Simulation summary

crystal  space group  method  formation enthalpy [eV per atom]
La-Rh-Cu-Ga compound LaRhCuGa2  #129  r2SCAN  -0.69